Computed values

* chalcopyrite-type zinc germanium phosphide: GGA-PBE total magnetic moment per atom 0.00 μB per atom
* LiFeAlF6 (C2): r2SCAN+U (remark: the magnetic order is undecided) total magnetic moment per atom 0.00 μB per atom
* trigonal Li3LaSb2 (No. 164): r²SCAN total magnetic moment per atom 0.00 μB per atom
* BaFeSi2O6 (I4/mmm): r²SCAN total magnetic moment per atom 0.00 μB per atom
* SrPa2O6 (C2/c): r²SCAN total magnetic moment per atom 0.00 μB per atom
* rhombohedral RbCeS2 (No. 166): r²SCAN total magnetic moment per atom 0.25 μB per atom
* monoclinic CsNaCoO3 (No. 4): r2SCAN+rVV10 total magnetic moment per atom 0.00 μB per atom
* La2Cu8Zn9 (R-3m): r²SCAN total magnetic moment per atom 0.00 μB per atom
* LuPaRh2 (Amm2): r²SCAN total magnetic moment per atom 0.00 μB per atom
* cotunnite-type CaH2 (Pnma): GGA-PBE total magnetic moment per atom 0.00 μB per atom
* V6Ni16Si7 (Fm-3m): GGA-PBEsol (remark: the magnetic order is undecided) total magnetic moment per atom 0.00 μB per atom
* rhombohedral CsLaFeI7 (No. 160): GGA-PBE total magnetic moment per atom 0.00 μB per atom
* tetragonal V2SiO7 (No. 84): r2SCAN+U total magnetic moment per atom 0.00 μB per atom
* monoclinic NiFeP2S2 (No. 4): GGA-PBE total magnetic moment per atom 0.00 μB per atom
* monoclinic Na2WCl6 (No. 14): r2SCAN+U total magnetic moment per atom 0.00 μB per atom
* LaRh2Te2 (I4/mmm): r²SCAN total magnetic moment per atom 0.00 μB per atom
* monoclinic Al4HfO8 (No. 12): HSE total magnetic moment per atom 0.00 μB per atom
* rhombohedral RbAg4As2 (No. 166): r²SCAN total magnetic moment per atom 0.00 μB per atom
* monoclinic NbSeIBr2 (No. 13): r²SCAN total magnetic moment per atom 0.00 μB per atom
* NaNb3O6 (Immm): r²SCAN total magnetic moment per atom 0.00 μB per atom
* cubic LiRh2Zn (No. 225): r²SCAN total magnetic moment per atom 0.09 μB per atom
* orthorhombic Sr(ClO4)2 (strontium perchlorate) (No. 70): r²SCAN total magnetic moment per atom 0.00 μB per atom
* LaNi3Al2 (P6/mmm): r²SCAN total magnetic moment per atom 0.00 μB per atom
* tetragonal FeCoNiP (No. 82): r²SCAN total magnetic moment per atom 0.95 μB per atom
* hexagonal Rh3Pd3Sn2Ge (No. 189): r²SCAN total magnetic moment per atom 0.00 μB per atom
* tetragonal NiTa2O6 (nickel tantalate) (No. 136): GGA-PBE total magnetic moment per atom 0.00 μB per atom
* hexagonal La7Ni3 (No. 186): GGA-PBE total magnetic moment per atom 0.00 μB per atom
* KBa2CuO2Cl3 (P4/mmm): r²SCAN total magnetic moment per atom 0.00 μB per atom
* rhombohedral AlVO3 (No. 148): r²SCAN total magnetic moment per atom 0.00 μB per atom
* tetragonal KCoO2 (No. 122): GGA-PBEsol total magnetic moment per atom 0.00 μB per atom
* HfBe6B6 (R-3m): r²SCAN total magnetic moment per atom 0.00 μB per atom
* rhombohedral RbYO2 (No. 166): r2SCAN+rVV10 total magnetic moment per atom 0.00 μB per atom